DFT results

| Crystal | Case | Method | Remark | Result |
|---|---|---|---|---|
| the aqueous reaction CH3C(O)OOH + SiH(GeH3)(SiH3)2 → CH3COOH + SiH(GeH3)(SiH3)(OSiH3) | undissociated molecules at 1 mol/L in pure water, no explicit solvent | r2SCAN-D4/SMD//B3LYP-D4 | checked against only a few measurements | change in Gibbs energy on reaction at 25 °C -460.3 kJ/mol |
| transformation of H2O plus Al(OH)2(SbH2)(H2O) into Al(OH)3(H2O) plus SbH3 under aqueous conditions | purely implicit solvation in pure water, undissociated molecules at 1 M | DLPNO-CCSD(T)/CBS//B3LYP-D4 plus ωB97M-V/SMD solvation | checked against only a few measurements | change in Gibbs energy on reaction at 25 °C -83.8 kJ/mol |
| transformation of HF plus GeH(GeH3)3 into GeHF(GeH3)2 plus GeH4 under aqueous conditions | purely implicit solvation in pure water, undissociated molecules at 1 M | ωB97M-V/SMD//B3LYP-D4 | checked against only a few measurements; the continuum hydrates HF too weakly | change in Gibbs energy on reaction at 25 °C -18.9 kJ/mol; electronic reaction energy -5.9 kJ/mol |
| transformation of H2O plus GeH2(GeH3)2 into H2 plus GeH(OH)(GeH3)2 under aqueous conditions | purely implicit solvation in pure water, undissociated molecules at 1 M | ωB97M-V/SMD//B3LYP-D4 | checked against only a few measurements | change in Gibbs energy on reaction at 25 °C 6.4 kJ/mol; electronic reaction energy 19.8 kJ/mol |
| aqueous reaction CH3C(O)OOH + H16Si10 (SMILES [SiH2]1[SiH]2[SiH2][SiH]3[SiH2][SiH]1[SiH2][SiH]([SiH2]2)[SiH2]3) → CH3COOH + H16OSi10 (SMILES O1[SiH2][SiH]2[SiH2][SiH]3[SiH2][SiH]1[SiH2][SiH]([SiH2]2)[SiH2]3) | purely implicit solvation in pure water, undissociated molecules at 1 M | r2SCAN-D4/SMD//B3LYP-D4 | checked against only a few measurements | change in Gibbs energy on reaction at 25 °C -446.8 kJ/mol |
| transformation of H2O plus Ge(OH)3(OSiH3) into SiH3(OH) plus Ge(OH)4 under aqueous conditions | purely implicit solvation in pure water, undissociated molecules at 1 M | ωB97M-V/SMD//B3LYP-D4 | checked against only a few measurements | change in Gibbs energy on reaction at 25 °C 0.3 kJ/mol; electronic reaction energy 11.6 kJ/mol |
| transformation of HF plus Si(NH2)(OSiH3)2(NHSiH3) into SiH3(NH2) plus SiF(NH2)(OSiH3)2 under aqueous conditions | purely implicit solvation in pure water, undissociated molecules at 1 M | ωB97M-V/C-PCM//B3LYP-D4 | checked against only a few measurements | change in Gibbs energy on reaction at 25 °C -73.5 kJ/mol |
| the aqueous reaction SiH3F + H2O → SiH2F(OH) + H2 | undissociated molecules at 1 mol/L in pure water, no explicit solvent | PBE0-D3(BJ)/SMD//B3LYP-D4 | checked against only a few measurements | change in Gibbs energy on reaction at 25 °C -78.7 kJ/mol |
| the aqueous reaction HCl + SiF3(N(SiH3)2) → SiF3Cl + SiH3(NHSiH3) | undissociated molecules at 1 mol/L in pure water, no explicit solvent | LC-ωPBE-D3(BJ)/SMD//B3LYP-D4 | checked against only a few measurements | change in Gibbs energy on reaction at 25 °C -3.0 kJ/mol |
| HF + Ge(OH)3(OGeF(OH)2) → GeF2(OH)2 + Ge(OH)4 (in water) | purely implicit solvation in pure water, undissociated molecules at 1 M | r2SCAN-D4/SMD//B3LYP-D4 | checked against only a few measurements; the continuum hydrates HF too weakly | change in Gibbs energy on reaction at 25 °C -24.5 kJ/mol |
| transformation of H2O plus Ge(OH)3(NHGeH3) into GeH3(NH2) plus Ge(OH)4 under aqueous conditions | purely implicit solvation in pure water, undissociated molecules at 1 M | ωB97M-V/C-PCM//B3LYP-D4 | checked against only a few measurements | change in Gibbs energy on reaction at 25 °C -17.0 kJ/mol |
| transformation of H2O2 plus Ge(SiH3)3(OSiH3) into H2O plus Ge(SiH3)2(OSiH3)2 under aqueous conditions | purely implicit solvation in pure water, undissociated molecules at 1 M | ωB97M-V/C-PCM//B3LYP-D4 | checked against only a few measurements | change in Gibbs energy on reaction at 25 °C -438.9 kJ/mol |
| transformation of HF plus Si(OH)(GeH3)3 into SiF(OH)(GeH3)2 plus GeH4 under aqueous conditions | purely implicit solvation in pure water, undissociated molecules at 1 M | ωB97M-V/C-PCM//B3LYP-D4 | checked against only a few measurements | change in Gibbs energy on reaction at 25 °C -119.8 kJ/mol |
| formation of Si(OH)2(SiH3)(OP(O)(OH)2) and SiH4 from H3PO4 and Si(OH)2(SiH3)2 in water | purely implicit solvation in pure water, undissociated molecules at 1 M | LC-ωPBE-D3(BJ)/SMD//B3LYP-D4 | checked against only a few measurements | change in Gibbs energy on reaction at 25 °C -112.7 kJ/mol |
| H2O + Si(OH)3(OIn(OH)2(H2O)) → Si(OH)4 + In(OH)3(H2O) (in water) | purely implicit solvation in pure water, undissociated molecules at 1 M | ωB97M-V/SMD//B3LYP-D4 | checked against only a few measurements | change in Gibbs energy on reaction at 25 °C 11.4 kJ/mol; electronic reaction energy 39.2 kJ/mol |
| aqueous reaction Si(OCH3)3(CH2OC(O)(CH2CH2CH3)) + H2O → Si(OH)(OCH3)2(CH2OC(O)(CH2CH2CH3)) + CH3OH | purely implicit solvation in pure water, undissociated molecules at 1 M | ωB97M-V/SMD//B3LYP-D4 | checked against only a few measurements | change in Gibbs energy on reaction at 25 °C -14.1 kJ/mol; electronic reaction energy -5.3 kJ/mol |
| transformation of Si(OH)3(CH3) plus HF into CH4 plus SiF(OH)3 under aqueous conditions | purely implicit solvation in pure water, undissociated molecules at 1 M | ωB97M-V/C-PCM//B3LYP-D4 | checked against only a few measurements | change in Gibbs energy on reaction at 25 °C -139.3 kJ/mol |
| aqueous conversion of H3PO4 and SiCl(SiH3)3 into HCl and Si(SiH3)3(OP(O)(OH)2) | purely implicit solvation in pure water, undissociated molecules at 1 M | ωB97M-V/SMD//B3LYP-D4 | checked against only a few measurements | change in Gibbs energy on reaction at 25 °C 22.1 kJ/mol; electronic reaction energy 15.5 kJ/mol |
| the aqueous reaction H2O2 + SiH2(OH)(SiH2OH) → H2O + SiH2(OH)(OSiH2OH) | undissociated molecules at 1 mol/L in pure water, no explicit solvent | ωB97M-V/SMD//B3LYP-D4 | checked against only a few measurements | change in Gibbs energy on reaction at 25 °C -570.7 kJ/mol; electronic reaction energy -589.8 kJ/mol |
| transformation of HF plus SiH(OSiH3)3 into SiHF(OSiH3)2 plus SiH3(OH) under aqueous conditions | purely implicit solvation in pure water, undissociated molecules at 1 M | LC-ωPBE-D3(BJ)/SMD//B3LYP-D4 | checked against only a few measurements; the continuum hydrates HF too weakly | change in Gibbs energy on reaction at 25 °C -22.9 kJ/mol |
| reaction HF + Zn(OH)(OSn(OH)3)(H2O)2 → Sn(OH)4 + ZnF(OH)(H2O)2 in water | purely implicit solvation in pure water, undissociated molecules at 1 M | DLPNO-CCSD(T)/CBS//B3LYP-D4 plus ωB97M-V/SMD solvation | checked against only a few measurements; the continuum hydrates HF too weakly | change in Gibbs energy on reaction at 25 °C -50.6 kJ/mol |
| transformation of Si(CH3)(OSiH3)3 plus HF into CH4 plus SiF(OSiH3)3 under aqueous conditions | purely implicit solvation in pure water, undissociated molecules at 1 M | ωB97M-V/C-PCM//B3LYP-D4 | checked against only a few measurements | change in Gibbs energy on reaction at 25 °C -133.4 kJ/mol |
| the aqueous reaction HCl + Hf(OH)3(NHHf(OH)3) → Hf(OH)3(NH2) + HfCl(OH)3 | undissociated molecules at 1 mol/L in pure water, no explicit solvent | r2SCAN-D4/SMD//B3LYP-D4 | checked against only a few measurements | change in Gibbs energy on reaction at 25 °C -103.7 kJ/mol |
| transformation of H2O plus SiH(OH)2(SiH3) into Si(OH)3(SiH3) plus H2 under aqueous conditions | purely implicit solvation in pure water, undissociated molecules at 1 M | DLPNO-CCSD(T)/CBS//B3LYP-D4 plus ωB97M-V/SMD solvation | checked against only a few measurements | change in Gibbs energy on reaction at 25 °C -89.6 kJ/mol |
| reaction HCl + Ga(OH)2(NHGa(OH)2(H2O))(H2O) → Ga(OH)2(NH2)(H2O) + GaCl(OH)2(H2O) in water | purely implicit solvation in pure water, undissociated molecules at 1 M | r2SCAN-D4/SMD//B3LYP-D4 | checked against only a few measurements | change in Gibbs energy on reaction at 25 °C -72.7 kJ/mol |
| aqueous reaction HOOCCOOH + Ta(O)(OH)2(OTa(O)(OH)2) → Ta(O)(OH)2(OC(O)(C(O)(OH))) + Ta(O)(OH)3 | purely implicit solvation in pure water, undissociated molecules at 1 M | ωB97M-V/C-PCM//B3LYP-D4 | checked against only a few measurements | change in Gibbs energy on reaction at 25 °C 26.3 kJ/mol |
| transformation of H3PO4 plus Si(OH)3(OHfF3) into P(O)(OH)2(OHfF3) plus Si(OH)4 under aqueous conditions | purely implicit solvation in pure water, undissociated molecules at 1 M | r2SCAN-D4/SMD//B3LYP-D4 | checked against only a few measurements | change in Gibbs energy on reaction at 25 °C -3.0 kJ/mol |
| the aqueous reaction H2O + Si(OH)(SiH3)2(OSiH3) → Si(OH)2(SiH3)(OSiH3) + SiH4 | undissociated molecules at 1 mol/L in pure water, no explicit solvent | r2SCAN-D4/SMD//B3LYP-D4 | checked against only a few measurements | change in Gibbs energy on reaction at 25 °C -122.4 kJ/mol |
| reaction HCl + In(OH)2(OIn(OH)2(H2O))(H2O) → InCl(OH)2(H2O) + In(OH)3(H2O) in water | purely implicit solvation in pure water, undissociated molecules at 1 M | r2SCAN-D4/SMD//B3LYP-D4 | checked against only a few measurements | change in Gibbs energy on reaction at 25 °C -52.1 kJ/mol |
| aqueous conversion of H3PO4 and Si(OH)2(OSiH3)2 into H2O and Si(OH)(OSiH3)2(OP(O)(OH)2) | purely implicit solvation in pure water, undissociated molecules at 1 M | ωB97M-V/SMD//B3LYP-D4 | checked against only a few measurements | change in Gibbs energy on reaction at 25 °C 4.1 kJ/mol; electronic reaction energy -19.6 kJ/mol |
| transformation of H2O2 plus Si(OH)3(NHSiH3) into SiH3(NH2) plus Si(OH)3(OOH) under aqueous conditions | purely implicit solvation in pure water, undissociated molecules at 1 M | r2SCAN-D4/SMD//B3LYP-D4 | checked against only a few measurements | change in Gibbs energy on reaction at 25 °C -18.6 kJ/mol |
| transformation of HF plus GeH2(OH)(SiH3) into H2 plus GeHF(OH)(SiH3) under aqueous conditions | purely implicit solvation in pure water, undissociated molecules at 1 M | ωB97M-V/C-PCM//B3LYP-D4 | checked against only a few measurements | change in Gibbs energy on reaction at 25 °C -53.5 kJ/mol |